Computed values

Compound, Space group, System, Functional, Remark, Result
TaWCN, Pmm2, +1% isotropic strain within the (001) plane, MACE-MPA-0 (machine-learned potential), -, energy difference ΔE with respect to the unstrained lattice 4.051 meV/atom; half-trace of the in-plane stress tensor (compression negative) 6.117 GPa
PdNi3Si4, Pm, +0.75% biaxial strain in the (001) plane, PET-OMat-S (machine-learned potential), -, energy difference ΔE with respect to the unstrained lattice 1.019 meV/atom; half-trace of the in-plane stress tensor (compression negative) 1.632 GPa
Ga2AlN3, P3m1, uniaxially strained by -3% along [11-20], PET-OMat-S (machine-learned potential), -, energy difference ΔE with respect to the unstrained lattice 9.850 meV/atom; axial stress under uniaxial loading (tensile positive) -9.418 GPa
MnFeCo2Ni4, Pmm2, uniaxially strained by +1% along [100], MACE-MPA-0 (machine-learned potential), -, energy difference ΔE with respect to the unstrained lattice 0.486 meV/atom; axial stress under uniaxial loading (tensile positive) 1.403 GPa
monoclinic Li2ZrO3, C2/c, +0.5% isotropic strain within the (001) plane, MACE-MPA-0 (machine-learned potential), -, energy difference ΔE with respect to the unstrained lattice 0.353 meV/atom; half-trace of the in-plane stress tensor (compression negative) 1.078 GPa
Mg2Zn5O7, R3m, +0.5% biaxial strain in the (10-10) plane, rigid-ion Morse (force field), -, energy difference ΔE with respect to the unstrained lattice 0.312 meV/atom; half-trace of the in-plane stress tensor (compression negative) 0.844 GPa
Hf2SnGeO8, Immm, +2.4% uniaxial strain along [100], SevenNet-l3i5+D3(BJ) (machine-learned potential), -, energy difference ΔE with respect to the unstrained lattice 6.553 meV/atom; axial stress under uniaxial loading (tensile positive) 7.360 GPa
ordered PbHf0.5Ti0.5O3, P4mm, uniaxially strained by +1% along [001], PBEsol, -, energy difference ΔE with respect to the unstrained lattice 0.299 meV/atom; axial stress under uniaxial loading (tensile positive) 0.921 GPa
KLaZrTiO6, I-4, +1.5% isotropic strain within the (001) plane, PBEsol, -, energy difference ΔE with respect to the unstrained lattice 5.053 meV/atom; half-trace of the in-plane stress tensor (compression negative) 4.433 GPa
Cd2ZnSe3, I-4m2, -3% isotropic strain within the (001) plane, Stillinger-Weber (force field), -, energy difference ΔE with respect to the unstrained lattice 15.40 meV/atom; half-trace of the in-plane stress tensor (compression negative) -3.227 GPa
rutile GeO2, -, -1% isotropic strain within the (001) plane, PBE, -, energy difference ΔE with respect to the unstrained lattice 2.200 meV/atom; half-trace of the in-plane stress tensor (compression negative) -3.286 GPa
TaRuO4, P21/c, "+3.6% strain along [001], no Poisson relaxation", MACE-MPA-0 (machine-learned potential), -, energy difference ΔE with respect to the unstrained lattice 15.98 meV/atom; axial stress under uniaxial loading (tensile positive) 13.15 GPa
ordered Cd0.25Mg0.75O, P3m1, "[0001], [11-20] shear strain component = +3.6%", MACE-MPA-0 (machine-learned potential), -, energy difference ΔE with respect to the unstrained lattice 1.722 meV/atom; tangential stress 1.161 GPa
ordered W0.25Mo0.75S1.75Te0.25, P3m1, +1% isotropic strain within the (0001) plane, MACE-MPA-0+D3(BJ) (machine-learned potential), -, energy difference ΔE with respect to the unstrained lattice 3.441 meV/atom; half-trace of the in-plane stress tensor (compression negative) 2.900 GPa
SnO, -, "2D sheet, uniaxial strain of +1.6% in the sheet plane, transverse to the shortest primitive vector", RPBE, -, "energy difference ΔE with respect to the unstrained lattice -0.028 meV/atom; σ_2D (uniaxial, tensile positive) -0.014 N/m"
In3GaSe4, -, "sheet, +2% biaxial strain in its plane", PET-OMat-S (machine-learned potential), -, energy difference ΔE with respect to the unstrained lattice 5.644 meV/atom; average in-plane stress (tensile positive) 1.239 N/m
ordered MgGa0.5Al1.5O4, Cm, uniaxially strained by +0.75% along [010], MACE-MPA-0 (machine-learned potential), -, energy difference ΔE with respect to the unstrained lattice 0.224 meV/atom; axial stress under uniaxial loading (tensile positive) 0.940 GPa
ordered W0.5Mo0.5Co3, P-6m2, +1% isotropic strain within the (0001) plane, PET-OMat-S (machine-learned potential), -, energy difference ΔE with respect to the unstrained lattice 3.479 meV/atom; half-trace of the in-plane stress tensor (compression negative) 4.830 GPa
NbSb2, C2/m, "+1.6% biaxial strain in the (010) plane, other dimensions held", MACE-MPA-0 (machine-learned potential), -, energy difference ΔE with respect to the unstrained lattice 9.490 meV/atom; half-trace of the in-plane stress tensor (compression negative) 3.964 GPa
W2MoN3, Amm2, "(001) in-plane biaxial strain of +2%, no out-of-plane cell relaxation", r2SCAN, doubtful, energy difference ΔE with respect to the unstrained lattice 22.89 meV/atom
ordered Ta0.5Nb0.5P, Imm2, -0.8% isotropic strain within the (001) plane, PBEsol, -, energy difference ΔE with respect to the unstrained lattice 2.715 meV/atom; half-trace of the in-plane stress tensor (compression negative) -3.366 GPa
NbAs, I41md, +1% biaxial strain in the (110) plane, PW91, -, energy difference ΔE with respect to the unstrained lattice 3.723 meV/atom; half-trace of the in-plane stress tensor (compression negative) 3.532 GPa
Cu2NbN2Br, P-6m2, "+4.5% biaxial strain in the (10-10) plane, other dimensions held", PET-MAD-S 1.6 (machine-learned potential), -, energy difference ΔE with respect to the unstrained lattice 48.46 meV/atom; half-trace of the in-plane stress tensor (compression negative) 11.88 GPa
ordered GaTe0.5Se0.5, P-6m2, uniaxially strained by +2% along [11-20], PET-OMAD-S+D3(BJ) (machine-learned potential), -, energy difference ΔE with respect to the unstrained lattice 2.196 meV/atom; axial stress under uniaxial loading (tensile positive) 1.369 GPa